Compound; Symmetry; System; Theory; Remark; Result
gas-phase dissociative electron attachment e⁻ + Mo(CNMe) → Mo⁻ + CNMe; -; CNMe: methyl isocyanide; PBE0-D3(BJ)//ωB97X-D3(BJ); "not checked against measurements; a ground state's spin is unsure"; thermochemical threshold energy at 0 K 0.45 eV
gaseous TiH2F2; -; name: difluorodihydridotitanium; PBE0-D3(BJ)//ωB97X-D3(BJ); not checked against measurements; "vertical ionization energy 11.86 eV; adiabatic ionization energy (the cation is rearranged) 8.04 eV; vertical electron affinity 1.31 eV; adiabatic electron affinity 1.74 eV; anion vertical detachment energy 2.09 eV"
Se-site Co in free-standing 2H-WSe₂ single layer; -; -; rev-vdW-DF2; such values missed their lab check; "transition level above valence band (+1/0) -0.12 eV; transition level below conduction band (+1/0) 1.72 eV; transition level relative to the vacuum level (+1/0) -5.44 eV; transition level above valence band (0/-1) 1.49 eV; transition level below conduction band (0/-1) 0.11 eV; transition level relative to the vacuum level (0/-1) -3.82 eV"
Ruddlesden-Popper Sr3Ti2O7; -; (001) film clamped to the lattice of LaNiO3, space group Ccce, the ideal Ruddlesden-Popper cell's axes a ≤ b; PBEsol on r2SCAN+rVV10 geometries; this method missed its lab check; "optical permittivity along a 5.61; optical permittivity along b 5.61; optical permittivity along c 5.20"
native copper oxide modeled as Cu₂O(100) with 5.6 bridging OH nm⁻²; -; reaction O-H* + Ru(EtCp)(NC4H4) → O-Ru(EtCp)* + pyrrole (Ru(EtCp)(NC4H4) = (ethylcyclopentadienyl)(pyrrolyl)ruthenium), cell footprint 1.43 nm²; r2SCAN+rVV10; -; "Bader charge of the reacting O atom at the transition state -1.14 e; Bader charge of the reacting H atom at the transition state 0.52 e; Bader charge of the reacting Ru atom at the transition state 0.78 e; Bader charge of the reacting N atom at the transition state -1.19 e"
clean Si0.25Ge0.75(001)-2×1, strained to the lattice of Si (−3.0%); -; reaction SiH4(g) → SiH3* + H* (dissociative adsorption) at the two atoms of one dimer (bare Si and bare Si), 2.36 nm² cell; r2SCAN+rVV10; one random arrangement of the alloy; "Si-Si distance at the transition state (a bond that the reaction forms) 2.75 Å; H-Si distance at the transition state (a bond that the reaction forms) 1.60 Å; Si-H distance at the transition state (a bond that the reaction breaks) 1.74 Å; lower bound on the transition state's imaginary frequency 186 cm-1"
CsCl-type NiAl with a Σ13 (431)[1̄11] symmetric tilt grain boundary; -; -; DFT (r2SCAN); not checked against measurements; work of separation 2.76 J/m²
B2 adsorbed on Ir(111); -; -; rev-vdW-DF2; this method missed its lab check; formation energy (against BH3(g) and H2(g)) -2.80 eV
AlN(0001) with 0.75 ML NH₂ and 0.25 ML NH₃ on the top-layer Al atoms; -; band of the less bonded N-H stretch of hydrogen-bonded NH2 bonded to Al (3 modes per cell), cell covering 1.0 square nanometres; DFT-PBEsol; "not checked against measurements; the slab has an unscreened polarization field; rough, from few k-points"; infrared intensity (per cell, summed over both in-plane directions) 190 km/mol
gas-phase dissociation Al(tBu)3 → Al(tBu)2 + tBu; -; -; ωB97M-V//ωB97X-D3(BJ); not checked against measurements; bond dissociation energy at 0 K 2.92 eV
Hf₀.₅Zr₀.₅O₂:Fe (Pca2₁, 6.25% cation-site substitution, 1.56% of O sites vacant for charge balance); -; unstressed, a single quasi-random Hf₁₅Zr₁₅Fe₂O₆₃ supercell, uniform P reversal in which polar and spacer layers trade places; r2SCAN+rVV10; "not checked against measurements; another path to the same state is lower"; switching barrier 89.7 meV per formula unit
nitrogen substituting for oxygen in amorphous indium gallium zinc oxide (In:Ga:Zn = 2:1:3); -; first shell of the O site before the defect is introduced: Ga at 1.87 Å, Zn at 1.97, 2.02 and 2.20 Å; DFT (r2SCAN); "a learned potential made the glass; not checked against measurements, and a related check on crystals missed; a single hole may be bound too weakly; one site in one model"; "transition level below conduction band (+1/0) 0.78 eV; transition level below conduction band (0/-1) 0.36 eV; transition level above valence band (+1/0) 0.35 eV; transition level above valence band (0/-1) 0.78 eV"
isolated neutral F–Hf diatomic system; -; in the lowest electronic state located; scalar-relativistic r2SCAN; -; "energy of the next electron configuration found above the lowest (1.1 Å apart) 0.71 eV; energy of the next electron configuration found above the lowest (1.2 Å apart) 0.97 eV; energy of the next electron configuration found above the lowest (1.6 Å apart) 0.94 eV"
Σ15 (5-12)[11-2] symmetric tilt grain boundary in diamond-cubic Ge; -; -; DFT (r2SCAN); may depend on the cell's size; radius of the largest interstitial hole, to the nearest nucleus 2.91 Å
zinc-blende AlAs; F-43m; C on As's site, in its lowest form at each charge; DFT (r2SCAN); not checked against measurements; "relaxation volume (charge -1, Fermi level at the valence band top) -28.7 Å³; relaxation volume (charge -1, Fermi level at the conduction band bottom) -25.6 Å³; slope of the formation energy with tensile biaxial strain in the (001) plane (charge -1, Fermi level at the valence band top) 142 meV/%; slope of the formation energy with tensile strain under uniaxial stress along [110] (charge -1, Fermi level at the valence band top) 70 meV/%"
yttrium-doped wurtzite Al₀.₆₇Sc₀.₃₃N (8.33% of cation sites); -; (0001)-oriented film at +3% biaxial strain, single Al₂₈Sc₁₆Y₄N₄₈ special quasirandom structure, monodomain; r2SCAN+rVV10; "this method missed its lab check; functionals disagree widely"; piezoelectric constant d33,f of a clamped film (along its normal) 28.23 pm/V
subsurface interstitial O under the Ni-terminated δ-Ni2Si(100) surface; -; axes b < a < c, the most weakly bound atom of an adsorbed layer of 9.6 O atoms/nm² (5 per cell), with the others left on the surface, most stable site 2.15 to 4.3 Å deep; rev-vdW-DF2; -; "vibrational frequency of O in the fixed host (lowest of three modes) 197 cm⁻¹; vibrational frequency of O in the fixed host (middle of three modes) 322 cm⁻¹; vibrational frequency of O in the fixed host (highest of three modes) 559 cm⁻¹"
hexagonal Ti₅Si₃; P6₃/mcm, no. 193; after r2SCAN structural relaxation; LAK + Boltzmann transport with a constant mean free path; the same calculation in r2SCAN missed its lab check; "ordinary weak-field Hall coefficient at 295 K (negative if electron-like) (field along a) 0.236 ×10⁻¹⁰ m³/C; ordinary weak-field Hall coefficient at 295 K (negative if electron-like) (field along c) 1.29 ×10⁻¹⁰ m³/C; ordinary weak-field Hall coefficient at 295 K (negative if electron-like) (averaged over directions) 0.588 ×10⁻¹⁰ m³/C"
zinc-blende InP; -; tantalum in an interstitial position; DD-RSH-CAM; "a lower state may be missing; this method missed its lab check"; lowest stable charge 0.00 e
clean w-ZnO(101̄0); -; reaction ZnCl2(PEt3)2* + 2 H* (on O) → Zn vacancy holding 2 H + ZnCl2(PEt3)2(g) at a top Zn atom (originally bonded to 3 O), simulation cell with a 1.34 nm² cross-section parallel to the surface; rev-vdW-DF2//r2SCAN+rVV10; not checked against measurements; desorption energy of the etch product 3.11 eV
gas-phase ionizing electron–PbI₄ collision yielding I + PbI₃⁺ + 2e with the ion in a rearranged structure; -; -; CCSD(T)//ωB97X-D3(BJ); not checked against measurements; thermochemical threshold energy at 0 K 9.22 eV
reaction of aqueous B(OH)₃ with C₃H₄O₄ to form B(C₃H₃O₄)(OH)₂(H₂O); -; ligand, in any protonation state: malonate; ωB97M-V/C-PCM//B3LYP-D4 with no outer waters; not checked against measurements, and ωB97M-V/SMD's mean absolute error on binding constants is 8.1 log units; log10 of the equilibrium constant at 25 °C -9.3
the aqueous cleavage of the In-N bond of [In(OH)3-NH2]⁻ (a cluster model of InN in an alkali) by H3PO4; -; 3 further explicit waters, etchant at 1 mol/L, a path on which the metal first binds the new group; ωB97M-V/SMD//B3LYP-D4; "this method missed its lab check; the metal has fewer neighbors than in many solids, so may react far more easily than its film; the metal may hold too few waters; ωB97M-V's barriers on metals are below measured ones"; "gas-phase electronic part of the Gibbs energy barrier at 25 °C 29.9 kJ/mol; continuum solvation part of the Gibbs energy barrier at 25 °C 23.7 kJ/mol; zero-point part of the Gibbs energy barrier at 25 °C -4.0 kJ/mol; thermal enthalpy part of the Gibbs energy barrier at 25 °C -0.4 kJ/mol; entropic (-TΔS) part of the Gibbs energy barrier at 25 °C 0.5 kJ/mol"
gaseous Ru(NMe2)2; -; name: bis(dimethylamido)ruthenium; r2SCAN-D4//ωB97X-D3(BJ); not checked against measurements; "vertical ionization energy 6.43 eV; adiabatic ionization energy 6.21 eV; vertical electron affinity 0.53 eV"
the reaction MoO2(acac)2(g) + 1/2 CH3OH(g) → Mo(s) + 4 CH3CHO(g) + 5/2 CO(g); -; acac: acetylacetonate; ωB97M(2) with measured sublimation enthalpies; the same calculation in ωB97M-V missed its lab check; reaction enthalpy at 298 K 4.28 eV
amorphous HfO₂ film on a monolayer of WSe₂; -; model's 54 O atoms bonded to three Hf in the amorphous HfO2 in a stack; PBEsol on HSE06+D3(BJ) geometries; "atoms' shifts narrowly missed their lab check; one small model of the interface"; "mean initial-state O 1s binding-energy shift (relative to the mean line inside the amorphous HfO2) -0.09 eV; lowest initial-state O 1s binding-energy shift (relative to the mean line inside the amorphous HfO2) -0.63 eV; highest initial-state O 1s binding-energy shift (relative to the mean line inside the amorphous HfO2) 0.49 eV"
boron-doped wurtzite Al₀.₇₅Sc₀.₂₅N (2.08% of cation sites); -; zero stress, one Al₃₅Sc₁₂BN₄₈ special quasirandom structure (SQS), single-domain; DFT-PBEsol; the same calculation in r2SCAN+rVV10 missed its lab check; "piezoelectric constant d33 18.7 pm/V; piezoelectric constant d31 -6.9 pm/V; piezoelectric constant d15 -2.5 pm/V; piezoelectric constant d33,f of a clamped film (along c) 10.75 pm/V"
bare ruthenium(0001); -; inhibitor layer of hexanethiol (bound by HexSH → C6H13S* + ½ H2), 1.57 nm² supercell, coverage of 0.6 molecules/nm²; r2SCAN+rVV10; -; "mean length of the S-Ru bonds to the surface 2.30 Å; mean Bader charge of a molecule's largest adsorbed fragment -0.28 e; change in the cell's dipole moment from the uninhibited surface (positive if its positive end points outward) 0.76 e Å"
electron-attachment-induced fragmentation of vapor-phase ClF₂ into ClF⁻ and neutral F; -; -; CCSD(T)//ωB97X-D3(BJ); not checked against measurements; thermochemical threshold energy at 0 K -1.64 eV
Rh(111) surface reaction step RhCl₃(s) + BH₂(s) → RhCl₂(s) + BH₂Cl(s), with (s) denoting an adsorbed surface species; -; -; r2SCAN+rVV10//rev-vdW-DF2; "the same calculation in rev-vdW-DF2 missed its lab check; the slab's lower magnetic state isn't used"; activation barrier from the separately adsorbed reactants 0.47 eV
h-BN; P6₃/mmc, no. 194; copper atom occupying a boron lattice site, each chemical potential set to the energy per atom of the pure element; r2SCAN+rVV10 with HSE06 band edges; "not converged with the cell's size; not checked against measurements"; "formation energy with Fermi level in mid gap 7.56 eV; most stable charge with Fermi level in mid gap 0.00 e"
one added water molecule (whole or as two hydroxyls) in amorphous In-Ga-Zn oxide (In:Ga:Zn = 3:1:1); -; mean over sites beside voids; DFT (r2SCAN); "a learned potential made the glass; not checked against measurements, and a related check on crystals missed"; energy as two hydroxyls less that as the whole molecule -0.43 eV